1. InGa$_2$F$_9$ (space group P-3c1): r²SCAN mass density 4.73 g/cm^3, cohesive energy 4.20 eV atom⁻¹
2. PdSe (space group P4$_2$/m): r²SCAN mass density 7.68 g/cm^3, energy relative to competing phases -22 meV atom⁻¹, cohesive energy 3.70 eV atom⁻¹; vs measured: density = 7.8 g/cm³
3. ZnP$_3$Br$_2$ (space group I-42d): r²SCAN mass density 2.63 g/cm^3, cohesive energy 2.83 eV atom⁻¹
4. SrY$_3$Sc$_4$S$_8$ (space group P2/m): r²SCAN mass density 4.11 g/cm^3, energy relative to competing phases 50 meV atom⁻¹, cohesive energy 5.54 eV atom⁻¹, DOS at the Fermi level 0.48 per eV per atom
5. Li$_3$TaO$_4$ (space group I-43m): r²SCAN mass density 5.95 g/cm^3, energy relative to competing phases -25 meV atom⁻¹, cohesive energy 5.72 eV atom⁻¹
6. Mg$_{15}$BeSn$_{15}$SiP$_{32}$ (space group P-4): r2SCANh mass density 3.40 g/cm^3, energy relative to competing phases 11 meV atom⁻¹
7. Bi$_6$Ti$_4$O$_{17}$ (space group P1): r²SCAN mass density 7.80 g/cm^3, energy relative to competing phases 23 meV atom⁻¹, cohesive energy 5.18 eV atom⁻¹
8. AlAsS$_3$ (space group Cmc2$_1$): rev-vdW-DF2 mass density 3.04 g/cm^3, energy relative to competing phases 56 meV atom⁻¹
9. BaCu2GeSe2S2 (space group Ama2): r²SCAN mass density 4.90 g/cm^3, energy relative to competing phases 8 meV atom⁻¹, cohesive energy 3.99 eV atom⁻¹
10. Heusler Ru$_2$MnSi: r²SCAN mass density 9.30 g/cm^3, cohesive energy 5.69 eV atom⁻¹, DOS at the Fermi level 0.49 per eV per atom
11. CsSc$_5$Hf$_2$Te$_{12}$ (space group P-3): r2SCAN+rVV10 mass density 5.31 g/cm^3, energy relative to competing phases 32 meV atom⁻¹, cohesive energy 4.57 eV atom⁻¹
12. Sr$_8$O$_7$(O$_2$) (space group C2/c): r²SCAN mass density 4.94 g/cm^3, energy relative to competing phases 40 meV atom⁻¹, cohesive energy 5.13 eV atom⁻¹
13. Ni$_{12}$Au$_7$Ga$_4$ (space group C2/m): r²SCAN mass density 12.22 g/cm^3, energy relative to competing phases 101 meV atom⁻¹, cohesive energy 4.06 eV atom⁻¹, DOS at the Fermi level 0.54 per eV per atom
14. ScFe$_2$SiC (space group Cmcm): r²SCAN mass density 5.27 g/cm^3, energy relative to competing phases 7 meV atom⁻¹, cohesive energy 5.55 eV atom⁻¹, DOS at the Fermi level 0.36 per eV per atom
15. AuNb$_{29}$N$_{50}$ (space group Amm2): r²SCAN mass density 5.75 g/cm^3, energy relative to competing phases 98 meV atom⁻¹, cohesive energy 6.29 eV atom⁻¹, DOS at the Fermi level 0.25 per eV per atom
16. Ac$_3$CuSiSe$_7$ (space group P6$_3$): r2SCAN+rVV10 mass density 6.74 g/cm^3, energy relative to competing phases -54 meV atom⁻¹, cohesive energy 5.01 eV atom⁻¹
17. PbCdTeO6 (space group P-31c): r²SCAN mass density 7.48 g/cm^3, cohesive energy 3.69 eV atom⁻¹
18. Ba$_3$Si$_2$O$_7$ (space group R-3c): r²SCAN mass density 4.52 g/cm^3, energy relative to competing phases 88 meV atom⁻¹, cohesive energy 6.11 eV atom⁻¹
19. LiCuCdGeSe$_2$S$_2$ (space group Pmn2$_1$): r2SCAN+rVV10 mass density 4.50 g/cm^3, energy relative to competing phases 51 meV atom⁻¹, cohesive energy 3.49 eV atom⁻¹, DOS at the Fermi level 0.07 per eV per atom
20. Cs4NbSbS3 (space group R3m): r2SCAN+rVV10 mass density 3.88 g/cm^3, energy relative to competing phases 120 meV atom⁻¹, cohesive energy 3.54 eV atom⁻¹
21. Sr$_3$LaAl$_2$Ta$_2$O$_{12}$ (space group Pn-3m): r²SCAN mass density 7.06 g/cm^3, energy relative to competing phases 62 meV atom⁻¹, cohesive energy 6.66 eV atom⁻¹, DOS at the Fermi level 0.20 per eV per atom
22. BaPbSnTeSe$_2$ (space group Cm): r2SCAN+rVV10 mass density 6.40 g/cm^3, energy relative to competing phases 53 meV atom⁻¹, cohesive energy 3.87 eV atom⁻¹
23. PbO2 (space group P2/m): r²SCAN mass density 8.43 g/cm^3, cohesive energy 3.71 eV atom⁻¹, DOS at the Fermi level 0.036 per eV per atom; vs measured: PbO2 (rutile, P42/mnm): cohesive energy = 232.3 kcal/mol, or 3.358 eV per atom; PbO2 (tetragonal, P42/mnm): density = 9.38 g/cm³
24. RbSc3Hf2N6 (space group P-3m1): r²SCAN mass density 7.11 g/cm^3, energy relative to competing phases 3 meV atom⁻¹, cohesive energy 6.39 eV atom⁻¹
25. ScGe$_2$ (space group Cmcm): r²SCAN mass density 5.72 g/cm^3, energy relative to competing phases 20 meV atom⁻¹, cohesive energy 4.50 eV atom⁻¹, DOS at the Fermi level 0.37 per eV per atom
26. Ca$_6$CoFe(SeO$_3$)$_8$ (space group I-4): r2SCAN+U mass density 3.50 g/cm^3, energy relative to competing phases 10 meV atom⁻¹
27. Ta$_{10}$B$_{10}$Sb (space group Cmmm): r2SCAN+rVV10 mass density 13.68 g/cm^3, energy relative to competing phases 120 meV atom⁻¹, cohesive energy 7.84 eV atom⁻¹, DOS at the Fermi level 0.28 per eV per atom
28. Cd$_{30}$SnSe$_{22}$S$_{10}$ (space group Cm): r2SCAN+rVV10 mass density 5.35 g/cm^3, energy relative to competing phases 23 meV atom⁻¹, cohesive energy 2.83 eV atom⁻¹
29. ZrZnAlGe (space group I-4m2): r²SCAN mass density 6.20 g/cm^3, energy relative to competing phases 60 meV atom⁻¹, cohesive energy 4.09 eV atom⁻¹, DOS at the Fermi level 0.23 per eV per atom
30. HfO2 (space group Pbca): r²SCAN mass density 10.09 g/cm^3, energy relative to competing phases 10 meV atom⁻¹, cohesive energy 7.81 eV atom⁻¹; vs measured: HfO2 (phase not stated): cohesive energy = 7.815 eV per atom (heats of formation); HfO2 (tetragonal, P42/nmc): density = 10.1 g/cm³
31. KNaLa$_2$V$_2$O$_8$ (space group P4mm): SCAN mass density 5.05 g/cm^3
32. NaRh$_3$O$_6$ (space group Pmm2): r²SCAN mass density 5.40 g/cm^3, energy relative to competing phases 100 meV atom⁻¹, cohesive energy 4.48 eV atom⁻¹, DOS at the Fermi level 0.52 per eV per atom